PBEsol predicts that Ti2NbSn (Cmcm) (wavelength: 633, thickness: 10) has an average 400–700 nm optical absorption per particle volume for a small spherical nanoparticle in water of 11.8 μm² per μm³, an average 700–1350 nm optical absorption per particle volume for a small spherical nanoparticle in water of 4.5 μm² per μm³ and a ⟨ε2^inter⟩ (λ = 800–2500 nm) of 41.6.
r2SCAN predicts that MgTa2N3 (P63/mcm) has an average 400–700 nm optical absorption per particle volume for a small spherical nanoparticle in water of 11.2 μm² per μm³.